Computed values

| crystal | space group | case | theory | density of states within about 0.4 eV of the Fermi level [states/eV per atom] |
|---|---|---|---|---|
| Hf4GeC2Bi | P-6m2 | neutral interstitial N, 32-atom supercell | r2SCAN+SOC | 0.357 |